{"formula": "a-SiO₂ (4.1 OH/nm²)", "case": "reaction [C2H3O2]* + Hf(NO3)4 → NO3* + [C2H3O2]Hf(NO3)3 at a full inhibitor layer of acetic acid (bound by AcOH + OH* → C2H3O2* + H2O; 3.4 per nm²), supercell area 1.45 nm², p_gas = 10 Pa", "xc": "transition-state theory on optB88-vdW//r²SCAN+rVV10", "remark": "not checked against measurements; an unconfirmed saddle; one patch of a glass that a learned potential made; the slab has a lower form; with estimated vibrations", "log10 of the net rate per site in s⁻¹, ignoring competing reactions (150 °C)": -8.1, "log10 of the net rate per site in s⁻¹, ignoring competing reactions (250 °C)": -5.6, "log10 of the net rate per site in s⁻¹, ignoring competing reactions (350 °C)": -5.3}